Q: What does GGA-PBEsol give for a sheet of AlGaTe2?
A: The mixing energy relative to isostructural AlTe and GaTe sheets is -13.00 meV per atom.